{"compound": "perovskite SrTiO3 with 4 La for Sr and 4 Sc for Ti in 8 formula units", "system": "one quasi-random cell, stress-free, space group P1, pseudocubic axes a ≤ b ≤ c, single domain at 0 K and fixed strain", "method": "GGA-PBEsol", "remark": "the same calculation in r2SCAN+rVV10 missed its lab check; the cell is polar, so this may be a frozen ferroelectric's response; omits the quantum motion that keeps real SrTiO3 non-polar", "minimum eigenvalue of the total (electronic + ionic) dielectric tensor": 46.6, "median eigenvalue of the static permittivity tensor εs": 46.7, "static relative permittivity εr (maximum principal value)": 56.6}
{"compound": "gas-phase reaction AlH2(MeCp) → AlH3 + cyclo[C(CH2)CHCHCHCH]", "method": "transition-state theory on PBE0-D3(BJ) with Lindemann falloff", "remark": "the same calculation in ωB97M-V missed its lab check on main-group rates; the saddle lies below the separated products; a bond opens before this saddle, over an unknown barrier", "log₁₀ kub (s⁻¹), upper bound at T = 300 °C and p(N2) = 100 Pa": -4.5}
{"compound": "AlN (wurtzite), Zr content 12.5% of cation sites, compensating cation vacancies 4.17% of cation sites", "system": "stress-free, one quasi-random Al40Zr6N48 cell", "method": "GGA-PBEsol", "remark": "the same calculation in r2SCAN+rVV10 missed its lab check", "kt^2 [%]": 16.6}
{"compound": "amorphous In-Ga-O with In:Ga = 1:1", "system": "Ga atom (bonded to 5 O; 3.83 Å from the defect) at an O vacancy holding two H (charge +2; as one H on metal and a hydroxyl; the missing O was bonded to 1 In and 2 Ga; nearest metals Ga at 1.6 Å, In at 2.1 Å, Ga at 2.7 Å, Ga at 3.0 Å and In at 3.2 Å)", "method": "LAK on r2SCAN geometries", "remark": "such values missed their lab check; a learned potential made the glass", "quadrupole interaction constant C_Q of the ⁷¹Ga nucleus [MHz]": -16.1}